DFT results

A metal with a share of the trapped electrons at interstitial H (charge -1; with two electrons trapped on metals) in a-GaZnO (Ga:Zn = 1:5) was studied in LAK ΔSCF on r2SCAN geometries (remark: not checked against measurements; a learned potential made the glass; most sites may ionize in a larger cell; most sites include a lasting rearrangement of the glass; most sites are probably less stable than at charge +1), where its scatter (1σ) of the core-level Zn 2p binding-energy shift (over 42 sites where that is Zn) equals 0.33 eV.
A random atom in amorphous 1:1:2 indium-gallium-zinc oxide (in the absence of defects) was studied in r2SCAN ΔSCF (remark: not checked against measurements; a learned potential made the glass), where its scatter (1σ) of the core-level Zn 2p binding-energy shift (over 16 sites) equals 0.28 eV, its core-level Zn 2p binding-energy shift (relative to its element's mean in the defect-free film, mean over the 11 sites where it's bonded to 4 O) equals -0.11 eV and its core-level Zn 2p binding-energy shift (relative to its element's mean in the defect-free film, mean over the 5 sites where it's bonded to 5 O) equals 0.11 eV.